DFT results

B2 FeCo (Pm-3m, cubic)
functional: r2SCAN
average Fe Bader charge: 0.27 e
average Co Bader charge: -0.27 e

orthorhombic K<sub>2</sub>HfSeS<sub>2</sub> (Cmcm, orthorhombic)
functional: r2SCAN+rVV10 shifted to the HSE06 gap
theoretical offset of the absorption onset above the band gap: 0.22 eV
direct absorption onset at α = 10 μm⁻¹: 3.01 eV
linear absorption coefficient (direct transitions, 589 nm): 0.00 per μm
theoretical maximum power conversion efficiency of a 0.5 μm thick solar cell from direct absorption: 9.6 %

tetragonal CaLa<sub>2</sub>Pd<sub>9</sub> (P4/mmm, tetragonal)
functional: r2SCAN
ρλ along the worst axis: 21.6 ×10⁻¹⁶ Ω m²

monoclinic C<sub>10</sub>H<sub>13</sub>N<sub>3</sub>O<sub>3</sub> (P2<sub>1</sub>, monoclinic)
functional: r2SCAN+rVV10
d<sub>NN</sub>(H–N): 1.02 angstrom
d<sub>NN</sub>(C–H): 1.08 angstrom
d<sub>NN</sub>(C–O): 1.23 angstrom
d<sub>NN</sub>(O–N): 1.24 angstrom
d<sub>NN</sub>(C–N): 1.36 angstrom

orthorhombic BaVO<sub>3</sub> (C222<sub>1</sub>, orthorhombic)
functional: r2SCAN+U
mean Bader basin volume V<sub>Bader</sub> of Ba: 20.9 Å³
mean Bader basin volume V<sub>Bader</sub> of V: 7.0 Å³
mean Bader basin volume V<sub>Bader</sub> of O: 12.2 Å³

orthorhombic Rb<sub>2</sub>LiCl<sub>3</sub> (Cmcm, orthorhombic)
functional: r2SCAN+rVV10
electron effective mass for density of states calculations: 0.44 m_e
effective density of states in the conduction band at 300 K: 7.2e+18 per cm³
CB1–CB2 separation: 0.95 eV
hole mass: 2.2 m_e
hole DOS effective mass: 9.4 m_e
effective density of states at the valence band edge at 300 K: 7.3e+20 per cm³

tetragonal SrPd<sub>6</sub>As<sub>2</sub> (P4/mmm, tetragonal)
functional: r2SCAN
number of electrons in occupied 4d states per Pd atom: 9.3
palladium 4d band centre (filled states only, Fermi level at zero): -2.68 eV
number of electrons in occupied 4s states per As atom: 1.6
arsenic 4s band centre (filled states only, Fermi level at zero): -11.73 eV
number of electrons in occupied 4p states per As atom: 3.7
arsenic 4p band centre (filled states only, Fermi level at zero): -4.11 eV

tetragonal Zr<sub>2</sub>AgZn (P4/mmm, tetragonal)
functional: r2SCAN
average Zr Bader charge: 1.08 e
average Ag Bader charge: -1.07 e
average Zn Bader charge: -1.10 e

C14H12CoN4 (C2/c)
functional: r2SCAN+rVV10
enthalpy of formation: 0.02 eV/atom

monoclinic Y<sub>5</sub>TeSe<sub>4</sub> (C2/m, monoclinic)
functional: r2SCAN+rVV10
mean atomic volume: 24.6 Å3/atom

MgAl2(PO4)3 (Cc)
functional: r2SCAN
enthalpy of formation: -2.63 eV/atom

Y2PdAg6 (C2/m)
functional: r2SCAN
d<sub>NN</sub>(Y–Pd): 2.83 angstrom
nearest-neighbour Ag–Ag distance: 2.89 angstrom

orthorhombic Tl<sub>3</sub>PaTe<sub>4</sub> (Cmmm, orthorhombic)
functional: r2SCAN+rVV10
m<sub>e</sub>*[100]: 4.1 m_e
m<sub>e</sub>*[001]: 5.0 m_e
electron effective mass m<sub>e</sub>* along the b direction: 25 m_e

monoclinic Ag<sub>3</sub>CuCl<sub>8</sub> (C2/m, monoclinic)
functional: r2SCAN+rVV10 shifted to the HSE06 gap
refractive index n for 589 nm light polarised at 9° to the c axis: 0.53
index of refraction at 9° to the b-axis for a wavelength of 589 nm: 0.35
index of refraction for 589 nm light polarized perpendicular to the bc-plane: 1.90

K3AgAu2Cl9 (P-3m1)
functional: r2SCAN+rVV10
real part ε<sub>1</sub> of the complex permittivity for 633 nm light: -1.2
imaginary part of the dielectric function at 633 nm: 0.95

orthorhombic Fe<sub>3</sub>Pt<sub>2</sub> (Fdd2, orthorhombic)
functional: r2SCAN
free-carrier plasma frequency: 4.59 eV
Fermi velocity v<sub>F</sub> (rms): 5.01 ×10⁵ m/s
product of electrical resistivity ρ and carrier mean free path λ: 16.7 ×10⁻¹⁶ Ω m²
minimum plasma frequency: 4.25 eV
maximum plasma frequency: 5.08 eV
product of resistivity and electron mean free path along the most favourable axis: 12.7 ×10⁻¹⁶ Ω m²

orthorhombic CaMgAuGa (Amm2, orthorhombic)
functional: r2SCAN
mean atomic volume: 21.5 Å3/atom

monoclinic Ba<sub>4</sub>Au<sub>2</sub>AsP (P2/m, monoclinic)
functional: r2SCAN+rVV10 shifted to the HSE06 gap
theoretical offset of the absorption onset above the band gap: 0.08 eV
direct absorption onset at α = 10 μm⁻¹: 1.74 eV
linear absorption coefficient (direct transitions, 589 nm): 27 per μm
theoretical maximum power conversion efficiency of a 0.5 μm thick solar cell from direct absorption: 30.1 %

ScPt7P2 (I4/mmm)
functional: r2SCAN
enthalpy of formation: -0.73 eV/atom

tetragonal LaMgRu<sub>2</sub>Ge<sub>2</sub> (P4mm, tetragonal)
functional: r2SCAN
CIELAB lightness L*: 75
a* coordinate in CIELAB color space: -4
CIELAB b*: 3
CIELAB chroma C*: 4

U2Os2Zn (Immm)
functional: r2SCAN
average U Bader charge: 1.15 e
average Os Bader charge: -1.17 e
average Zn Bader charge: 0.04 e

tetragonal NbCoSi (P4/nmm, tetragonal)
functional: r2SCAN
volume-normalised absorption cross-section of a small spherical particle in water over 400–700 nm: 13 μm²/μm³
volume-normalised absorption cross-section of a small spherical particle in water over 700–1350 nm: 3.8 μm²/μm³

orthorhombic W<sub>3</sub>Cr<sub>5</sub> (Amm2, orthorhombic)
functional: r2SCAN
spontaneous magnetization: 0.012 T
spin polarisation at the Fermi level: -1 %

tetragonal SrAg<sub>4</sub> (I4/mmm, tetragonal)
functional: r2SCAN
bulk elastic modulus: 58 GPa

C28H26N2O4Ti (C2)
functional: r2SCAN+rVV10
mean Bader basin volume V<sub>Bader</sub> of N: 17.9 Å³
mean Bader basin volume V<sub>Bader</sub> of H: 6.5 Å³
mean Bader basin volume V<sub>Bader</sub> of Ti: 8.3 Å³
mean Bader basin volume V<sub>Bader</sub> of C: 10.0 Å³
mean Bader basin volume V<sub>Bader</sub> of O: 16.4 Å³

trigonal VOSe (P3m1, trigonal)
functional: r2SCAN+rVV10
ε<sub>2</sub>^inter(3 eV): 7.4
ε<sub>2</sub>^inter(5 eV): 9.0

tetragonal La<sub>2</sub>Pd<sub>3</sub>AuSn<sub>4</sub> (P-4m2, tetragonal)
functional: r2SCAN
number of electrons in occupied 5d states per La atom: 2.1
lanthanum 5d band centre (filled states only, Fermi level at zero): -2.15 eV
number of electrons in occupied 4f states per La atom: 0.2
lanthanum 4f band centre (filled states only, Fermi level at zero): -1.63 eV
number of electrons in occupied 4d states per Pd atom: 9.3
palladium 4d band centre (filled states only, Fermi level at zero): -3.36 eV

trigonal ScInSnF<sub>6</sub> (P3m1, trigonal)
functional: r2SCAN+rVV10
mean atomic volume: 16.6 Å3/atom

tetragonal SrCu<sub>5</sub>In (I-4m2, tetragonal)
functional: r2SCAN
mean atomic volume: 16.4 Å3/atom

hexagonal LaYCo<sub>8</sub>B<sub>2</sub> (P6/mmm, hexagonal)
functional: r2SCAN
number of electrons in occupied 5d states per La atom: 2.6
lanthanum 5d band centre (filled states only, Fermi level at zero): -2.84 eV
number of electrons in occupied 4f states per La atom: 0.2
lanthanum 4f band centre (filled states only, Fermi level at zero): -1.92 eV
number of electrons in occupied 4d states per Y atom: 2.2
yttrium 4d band centre (filled states only, Fermi level at zero): -3.10 eV

CrMn3As4 (P2/m)
functional: r2SCAN
enthalpy of formation: -0.44 eV/atom

orthorhombic gadolinium titanate (Cmc2<sub>1</sub>, orthorhombic)
functional: r2SCAN
mean Bader basin volume V<sub>Bader</sub> of Gd: 14.4 Å³
mean Bader basin volume V<sub>Bader</sub> of Ti: 7.0 Å³
mean Bader basin volume V<sub>Bader</sub> of O: 12.8 Å³